First-principles data

r2SCAN+rVV10 gives a single O atom on free-standing monolayer 1H-WSe2 with two Se vacancies, one per face, as close together as possible (remark: bonds of the sheet break open; only between two bound sites, not for getting free; assumes that the spin changes freely; leaving the opening costs more) a ΔZPE of the barrier for passing through the sheet, from the landing site of -0.04 eV.